Computed values

With LDA, we obtain for the neutral V$_{\mathrm{Mo}}$ defect (site 1 of 2) in β′-molybdenum trioxide (32-atom host supercell, Mo-rich regime) (remark: doubtful: it includes the strain energy of another functional's geometry) an E$_{f}$ of 10.82 eV.

Calculations on a neutral Fe vacancy in NbFeSb (F-43m) (24-atom cell, from the pure elements) with PET-OMat-S+D3(BJ) (machine-learned potential) yield an E$_{f}$ of 2.60 eV.